Calculated properties

Compound, Symmetry, Method, Remark, Energy relative to the composition-weighted average of BiSF and SbSF in their Pnma forms [meV per atom]
Bi1 F4 S4 Sb3, "Pm, No. 6", HSE06+D3(BJ), doubtful: the cell and its end members may not have kept one structure, 3.372